{"formula": "3C-silicon carbide", "sg": "F-43m, no. 216", "case": "Pt replacing Si, 3C polytype, charge 0, spin 1, about Cs symmetry, nucleus: Pt with 4 C at 2.04 to 2.05 Å, part of the defect and with the most spin", "xc": "r²SCAN on HSE06 geometries", "remark": "transition-metal guests' couplings missed their lab check; the ground state is unsure; much of the isotropic part may be the PAW potential's error; the orbital term is left out, and may be large; in a test radical the isotropic part was over 25% off the all-electron value", "average of the three principal values of the ¹⁹⁵Pt hyperfine tensor [MHz]": -467}
{"formula": "m-hafnium oxide", "case": "Cu interstitial defect adjacent to Si replacing Hf, charge 0, spin 1/2, about C1 symmetry, nucleus: O with 3 Hf at 2.04 to 2.21 Å and 1 Cu at 2.22 Å, 2.22 Å from the atom with the most spin", "xc": "r²SCAN on HSE06 geometries", "C_Q(¹⁷O) [MHz]": -0.59, "net unpaired spin inside the atomic Voronoi polyhedron [electrons]": 0.031}